DFT results

tetragonal Ba$_{2}$CoF$_{6}$ (space group I4/mmm, tetragonal) by r²SCAN -> D$_{calc}$ 5.49 g cm⁻³, E$_{coh}$ 5.10 eV/atom